Calculated properties

- gaseous Si(NH3), name: amminesilicon: binary-encounter-Bethe (BEB) theory on G0W0 levels//ωB97X-D3(BJ) (remark: not checked against measurements) total electron-impact ionization cross section at 50 eV 8.67 Å², total electron-impact ionization cross section at 70 eV 8.37 Å², total electron-impact ionization cross section at 100 eV 7.58 Å², total electron-impact ionization cross section at 200 eV 5.49 Å², total electron-impact ionization cross section at 500 eV 3.03 Å², total electron-impact ionization cross section at 1000 eV 1.79 Å²
- gaseous Pt(MeCp), name: (methylcyclopentadienyl)platinum: binary-encounter-Bethe (BEB) theory on G0W0 levels//ωB97X-D3(BJ) (remark: not checked against measurements) total electron-impact ionization cross section at 50 eV 24.3 Å², total electron-impact ionization cross section at 70 eV 25.0 Å², total electron-impact ionization cross section at 100 eV 24.0 Å², total electron-impact ionization cross section at 200 eV 18.8 Å², total electron-impact ionization cross section at 500 eV 10.9 Å², total electron-impact ionization cross section at 1000 eV 6.62 Å²
- gaseous SnH2(NMe3), name: dihydrido(trimethylamine)tin: binary-encounter-Bethe (BEB) theory on G0W0 levels//ωB97X-D3(BJ) (remark: not checked against measurements) total electron-impact ionization cross section at 50 eV 16.9 Å², total electron-impact ionization cross section at 70 eV 17.2 Å², total electron-impact ionization cross section at 100 eV 16.2 Å², total electron-impact ionization cross section at 200 eV 12.3 Å², total electron-impact ionization cross section at 500 eV 6.99 Å², total electron-impact ionization cross section at 1000 eV 4.18 Å²
- gaseous ReBr, name: rhenium monobromide: binary-encounter-Bethe (BEB) theory on G0W0 levels//ωB97X-D3(BJ) (remark: not checked against measurements; a ground state's spin is unsure) total electron-impact ionization cross section at 50 eV 10.7 Å², total electron-impact ionization cross section at 70 eV 10.7 Å², total electron-impact ionization cross section at 100 eV 10.0 Å², total electron-impact ionization cross section at 200 eV 7.61 Å², total electron-impact ionization cross section at 500 eV 4.33 Å², total electron-impact ionization cross section at 1000 eV 2.59 Å²
- gaseous In(NH2)2, name: diamidoindium: binary-encounter-Bethe (BEB) theory on G0W0 levels//ωB97X-D3(BJ) (remark: not checked against measurements) total electron-impact ionization cross section at 50 eV 10.0 Å², total electron-impact ionization cross section at 70 eV 10.6 Å², total electron-impact ionization cross section at 100 eV 10.4 Å², total electron-impact ionization cross section at 200 eV 8.50 Å², total electron-impact ionization cross section at 500 eV 5.18 Å², total electron-impact ionization cross section at 1000 eV 3.20 Å²
- gaseous La(SiMe3)Cl2, name: dichloro(trimethylsilyl)lanthanum: binary-encounter-Bethe (BEB) theory on G0W0 levels//ωB97X-D3(BJ) (remark: not checked against measurements) total electron-impact ionization cross section at 50 eV 25.8 Å², total electron-impact ionization cross section at 70 eV 26.4 Å², total electron-impact ionization cross section at 100 eV 25.0 Å², total electron-impact ionization cross section at 200 eV 19.0 Å², total electron-impact ionization cross section at 500 eV 10.8 Å², total electron-impact ionization cross section at 1000 eV 6.43 Å²
- gaseous Ti(OiPr)2, name: diisopropoxotitanium: binary-encounter-Bethe (BEB) theory on G0W0 levels//ωB97X-D3(BJ) (remark: not checked against measurements) total electron-impact ionization cross section at 50 eV 24.3 Å², total electron-impact ionization cross section at 70 eV 25.8 Å², total electron-impact ionization cross section at 100 eV 25.3 Å², total electron-impact ionization cross section at 200 eV 20.4 Å², total electron-impact ionization cross section at 500 eV 12.1 Å², total electron-impact ionization cross section at 1000 eV 7.39 Å²
- gaseous ZrCl(NMe2), name: chloro(dimethylamido)zirconium: binary-encounter-Bethe (BEB) theory on G0W0 levels//ωB97X-D3(BJ) (remark: not checked against measurements; a ground state's spin is unsure) total electron-impact ionization cross section at 50 eV 17.7 Å², total electron-impact ionization cross section at 70 eV 18.2 Å², total electron-impact ionization cross section at 100 eV 17.3 Å², total electron-impact ionization cross section at 200 eV 13.4 Å², total electron-impact ionization cross section at 500 eV 7.71 Å², total electron-impact ionization cross section at 1000 eV 4.64 Å²
- gaseous Hf(MeCp)Me, name: methyl(methylcyclopentadienyl)hafnium: binary-encounter-Bethe (BEB) theory on G0W0 levels//ωB97X-D3(BJ) (remark: not checked against measurements; spin-contaminated) total electron-impact ionization cross section at 50 eV 24.4 Å², total electron-impact ionization cross section at 70 eV 24.9 Å², total electron-impact ionization cross section at 100 eV 23.7 Å², total electron-impact ionization cross section at 200 eV 18.2 Å², total electron-impact ionization cross section at 500 eV 10.4 Å², total electron-impact ionization cross section at 1000 eV 6.28 Å²
- gaseous Mo(PMe3)2, name: bis(trimethylphosphine)molybdenum: binary-encounter-Bethe (BEB) theory on G0W0 levels//ωB97X-D3(BJ) (remark: not checked against measurements) total electron-impact ionization cross section at 50 eV 40.4 Å², total electron-impact ionization cross section at 70 eV 40.4 Å², total electron-impact ionization cross section at 100 eV 37.6 Å², total electron-impact ionization cross section at 200 eV 28.3 Å², total electron-impact ionization cross section at 500 eV 15.9 Å², total electron-impact ionization cross section at 1000 eV 9.50 Å²
- gaseous Zr(NH2)2(NMe2), name: diamido(dimethylamido)zirconium: binary-encounter-Bethe (BEB) theory on G0W0 levels//ωB97X-D3(BJ) (remark: not checked against measurements) total electron-impact ionization cross section at 50 eV 20.0 Å², total electron-impact ionization cross section at 70 eV 20.8 Å², total electron-impact ionization cross section at 100 eV 20.0 Å², total electron-impact ionization cross section at 200 eV 15.7 Å², total electron-impact ionization cross section at 500 eV 9.16 Å², total electron-impact ionization cross section at 1000 eV 5.54 Å²
- gaseous P(NH2), name: amidophosphorus: binary-encounter-Bethe (BEB) theory on G0W0 levels//ωB97X-D3(BJ) (remark: not checked against measurements; a ground state's spin is unsure) total electron-impact ionization cross section at 50 eV 6.69 Å², total electron-impact ionization cross section at 70 eV 6.80 Å², total electron-impact ionization cross section at 100 eV 6.41 Å², total electron-impact ionization cross section at 200 eV 4.87 Å², total electron-impact ionization cross section at 500 eV 2.76 Å², total electron-impact ionization cross section at 1000 eV 1.65 Å²
- gaseous InMe(SH), name: methyl(sulfanyl)indium: binary-encounter-Bethe (BEB) theory on G0W0 levels//ωB97X-D3(BJ) (remark: not checked against measurements) total electron-impact ionization cross section at 50 eV 12.2 Å², total electron-impact ionization cross section at 70 eV 12.5 Å², total electron-impact ionization cross section at 100 eV 11.9 Å², total electron-impact ionization cross section at 200 eV 9.27 Å², total electron-impact ionization cross section at 500 eV 5.46 Å², total electron-impact ionization cross section at 1000 eV 3.33 Å²
- gaseous Y(NH2)(NMe2)2, name: amidobis(dimethylamido)yttrium: binary-encounter-Bethe (BEB) theory on Hartree-Fock orbitals with an ωB97M-V threshold (remark: not checked against measurements) total electron-impact ionization cross section at 50 eV 21.7 Å², total electron-impact ionization cross section at 70 eV 23.0 Å², total electron-impact ionization cross section at 100 eV 22.4 Å², total electron-impact ionization cross section at 200 eV 17.9 Å², total electron-impact ionization cross section at 500 eV 10.5 Å², total electron-impact ionization cross section at 1000 eV 6.36 Å²
- gaseous Mo(C2Me2)(CO)4, name: (2-butyne)tetracarbonylmolybdenum: binary-encounter-Bethe (BEB) theory on G0W0 levels//ωB97X-D3(BJ) (remark: not checked against measurements) total electron-impact ionization cross section at 50 eV 26.4 Å², total electron-impact ionization cross section at 70 eV 28.4 Å², total electron-impact ionization cross section at 100 eV 28.1 Å², total electron-impact ionization cross section at 200 eV 23.0 Å², total electron-impact ionization cross section at 500 eV 13.8 Å², total electron-impact ionization cross section at 1000 eV 8.47 Å²
- gaseous Mo(CO)5(PH3), name: pentacarbonyl(phosphine)molybdenum: binary-encounter-Bethe (BEB) theory on G0W0 levels//ωB97X-D3(BJ) (remark: not checked against measurements) total electron-impact ionization cross section at 50 eV 24.1 Å², total electron-impact ionization cross section at 70 eV 26.0 Å², total electron-impact ionization cross section at 100 eV 25.8 Å², total electron-impact ionization cross section at 200 eV 21.2 Å², total electron-impact ionization cross section at 500 eV 12.8 Å², total electron-impact ionization cross section at 1000 eV 7.86 Å²